First-principles data

HSE06 gives the (100) face of Ag8In in I4/mmm (d_slab = 8.7 Å) a calculated band gap of 0.0 eV. HSE06 predicts that LaPt2ZnSi in P4/nmm has a calculated band gap of 0.0 eV.